DFT results

r2SCAN meta-GGA predicts that the (11-2) surface of BaSi(PO4)2 in C2/m (ending in O over O and 2 O) has a calculated gap at face of 5.25 eV.
PBE0 gives the (C$_\text{Si}$ + Mg$_\text{Si}$) complex in beta-Si$_3$N$_4$ a transition level above valence band (0/-1) of 2.42 eV and a transition level above valence band (-1/-2) of 2.58 eV.
r2SCAN meta-GGA predicts that a (311)-oriented surface of LaOS in Cmce, orthorhombic (terminated by O$_2$S over La$_4$S$_2$, from the bulk band edges) has an electron affinity of 2.58 eV.
r2SCAN with HSE06 band edges gives N vacancy in Si2ON2 in Cmc21 (remark: further charges may be stable) a unpaired electrons (charge +1) of 0.00, a unpaired electrons (charge 0) of 1, a unpaired electrons (charge -1) of 0.00 and a unpaired electrons (charge -2) of 1.
r2SCAN with HSE06 band edges predicts that a Va$_\text{O}$ center in Ca$_3$SbBO$_3$ in P6$_3$/mmc, hexagonal (in the growth that favours it most) has a formation energy with Fermi level in mid gap of 1.59 eV.
r2SCAN meta-GGA predicts that a (100)-oriented surface of Heusler InAg$_2$Gd (terminated by a half-occupied layer of Ag over GdIn) has a tensile surface stress averaged over directions of 1.1 N/m.
r2SCAN+rVV10 with HSE06 band edges gives a Mg$_\text{Ac}$ center in ZrAc$_2$Cs$_2$Se$_6$ in C2/m, monoclinic a zero phonon line (electron capture at charge 0) of 1.62 eV, a relaxation energy (electron capture at charge 0) of 0.92 eV, a mean phonon energy (electron capture at charge 0) of 19 meV, a lower bound on the Huang Rhys factor (electron capture at charge 0) of 47.9, a classical barrier to nonradiative capture (electron capture at charge 0) of 0.13 eV and an emission peak if radiative (electron capture at charge 0) of 0.69 eV.
r2SCAN meta-GGA predicts that the (101) surface of Sc4GeSe3 in I4/mmm (ending in ScSe over ScGe and, on the other side, ending in ScSe over ScSe and ScGe) has a mean surface energy of 0.88 J/m² and a mean tensile surface stress averaged over directions of 1.0 N/m.
r2SCAN meta-GGA predicts that a (110)-oriented surface of FeLa$_3$O$_7$ in Cmcm, orthorhombic (terminated by a half-occupied layer of O over LaO$_2$ and, on the other side, terminated by a half-occupied layer of O over 2 O) has a mean surface energy of 0.98 J/m² and a mean tensile surface stress averaged over directions of 0.4 N/m.
r2SCAN meta-GGA predicts that a self-trapped hole (STH) in BaGeF$_6$ in R$\bar{3}$m, rhombohedral has a trapping energy of 1.33 eV, a level above valence band of 3.57 eV, a distortion energy of 2.24 eV and a hopping barrier of 0.05 eV.
r2SCAN with HSE06 band edges predicts that Ni on Cd's site in HgCdO2 in R-3m has a unpaired electrons (charge +2) of 0.00, a unpaired electrons (charge +1) of 1 and a unpaired electrons (charge 0) of 2.
r2SCAN+rVV10 with HSE06 band edges predicts that a S$_\text{Cl}$ center in Hg$_2$PBrCl in C2/m, monoclinic (in equilibrium with the phases into which the crystal would decompose) has a formation energy with Fermi level in mid gap of 1.07 eV.